{"compound": "isolated Ir adatom at an Si-alloyed B-type step edge on Ir(111) (Si in alternate edge sites)", "method": "r²SCAN+rVV10", "remark": "the adatom is metastable, as it's lower once it enters or rearranges the surface; the added element's arrangement is assumed", "first-neighbor distance to Si at the foot of the step [Å]": 2.26, "qB at the foot of the step [e]": -0.63, "Hirshfeld local magnetic moment magnitude at the bottom of the step [μB]": 0.01}
{"compound": "single Co atom adsorbed on bare Si(100) in the p(2×2) asymmetric-dimer reconstruction", "method": "r²SCAN+rVV10", "remark": "the adatom is metastable, as it's lower once it enters or rearranges the surface; it lies within the top layers, so is no ordinary adatom", "nearest-neighbor Si distance at the lowest-energy site [Å]": 2.21, "height h at the preferred adsorption site, above the top atom of the clean surface [Å]": -0.66, "q_Bader at the most stable adsorption site [e]": -0.66, "adatom local spin magnetic moment, magnitude, by Hirshfeld analysis at the energetically most favorable site [μB]": 0.16}